{"compound": "tetragonal Sc3FeRh2", "space_group": "P4/mmm", "method": "HSE03", "net magnetic moment [μB/atom]": 0.22}
{"compound": "PtCdAg2", "space_group": "P4mm", "method": "MACE-MPA-0 (machine-learned potential)", "elastic constant C44 [GPa]": 46.54, "Poisson's ratio (Hill average)": 0.344, "longitudinal speed of sound in a polycrystal [km/s]": 3.425, "transverse speed of sound in a polycrystal [km/s]": 1.670, "elastic Debye temperature [K]": 213.6}
{"compound": "tetragonal Al5As2Sb3", "space_group": "I-4m2", "system": "+1% biaxial strain in the (001) plane", "method": "PBEsol+D3", "calculated smallest direct gap [eV]": 0.782}
{"compound": "hexagonal SrCu2Al3", "space_group": "P6/mmm", "method": "optB88-vdW", "volume [Å³/atom]": 18.4}
{"compound": "monoclinic Sr2ScSbO6", "space_group": "C2/m", "method": "DFT (LDA)", "calculated band gap [eV]": 3.75}
{"compound": "monoclinic Li2Ba2ZrSe3S2", "space_group": "C2/m", "method": "BEEF-vdW", "mean electron effective mass [m_e]": 0.63}
{"compound": "rhombohedral CdBe4S4Se", "space_group": "R3m", "method": "vdW-DF3-opt2", "calculated smallest direct gap [eV]": 0.852}
{"compound": "TaZnAl2", "space_group": "P4/mmm", "method": "DFT (PBEsol)", "elastic constant C13 [GPa]": 87.95, "elastic constant C33 [GPa]": 229.8, "elastic constant C44 [GPa]": 87.35, "Drude plasma energy (mean over directions) [eV]": 6.108, "Drude plasma energy (in the basal plane) [eV]": 6.047, "Drude plasma energy (along c) [eV]": 6.227}
{"compound": "cubic Ba2LuAsO6", "space_group": "Fm-3m", "method": "PET-OMat-S (machine-learned potential)", "lowest optical phonon at the zone centre (negative if imaginary) [cm⁻¹]": 121.0, "mean lattice thermal conductivity at 300 K [W/(m K)]": 6.381, "mean lattice thermal conductivity at 300 K with a single isotope of each element [W/(m K)]": 6.398}
{"compound": "tetragonal Hf4ZrN4", "space_group": "I4/m", "method": "DFT (r2SCAN)", "elastic constant C33 [GPa]": 411.2, "elastic constant C44 [GPa]": 117.0, "Poisson's ratio (Hill average)": 0.275, "longitudinal speed of sound in a polycrystal [km/s]": 5.765, "transverse speed of sound in a polycrystal [km/s]": 3.214, "elastic Debye temperature [K]": 453.3}
{"compound": "Ag2ZnF4", "space_group": "I-4", "method": "SevenNet-0 (machine-learned potential)", "lowest optical phonon at the zone centre (negative if imaginary) [cm⁻¹]": 26.53}
{"compound": "orthorhombic Ba2AlSi", "space_group": "Amm2", "method": "DFT (PBEsol)", "volume [Å³/atom]": 32.9}